When orthorhombic Sc6Co2Pt (space group Immm) is calculated with r2SCAN, the elastic constant C11 is 147 GPa, the elastic constant C12 is 54.8 GPa, the elastic constant C13 is 60.8 GPa, the elastic constant C22 is 123 GPa, the elastic constant C23 is 82.2 GPa and the elastic constant C33 is 128 GPa. We ran r2SCAN+rVV10 on monoclinic Ba5LaS6 (space group C2/m) and found that its elastic constant C46 is 14.9 GPa. We ran r2SCAN on monoclinic LaYCo2Ge2C (space group Cm) and found that its elastic constant C11 is 204 GPa, its elastic constant C12 is 43.4 GPa, its elastic constant C13 is 45.5 GPa, its elastic constant C22 is 205 GPa, its elastic constant C23 is 88.7 GPa and its elastic constant C33 is 152 GPa. When monoclinic LaThN2I (space group P21/m) is calculated with r2SCAN+rVV10, the elastic constant C44 is 62.2 GPa, the elastic constant C55 is 22.4 GPa, the elastic constant C66 is 5.5 GPa, the elastic constant C15 is -5.3 GPa, the elastic constant C25 is -5.1 GPa and the elastic constant C35 is -11.0 GPa. We ran r2SCAN on tetragonal La2Pt4Zn3Sn (space group P-4m2) (remark: elastically unstable) and found that its elastic constant C11 is 121 GPa, its elastic constant C12 is 91.0 GPa, its elastic constant C13 is 120 GPa, its elastic constant C33 is 152 GPa, its elastic constant C44 is 25.7 GPa and its elastic constant C66 is -7.6 GPa. When tetragonal ZrTa4 (space group I4/m) is calculated with r2SCAN, the elastic constant C16 is 5.5 GPa. We ran r2SCAN+U on Ca2Fe2O7 (space group Imma) and found that its elastic constant C11 is 280 GPa, its elastic constant C12 is 99.9 GPa, its elastic constant C13 is 69.7 GPa, its elastic constant C22 is 242 GPa, its elastic constant C23 is 94.2 GPa and its elastic constant C33 is 276 GPa. We ran r2SCAN+rVV10 on ReNClF5 (space group P21/m) and found that its elastic constant C44 is 4.1 GPa, its elastic constant C55 is 20.9 GPa, its elastic constant C66 is 3.6 GPa, its elastic constant C15 is 11.4 GPa, its elastic constant C25 is -0.3 GPa and its elastic constant C35 is 19.9 GPa.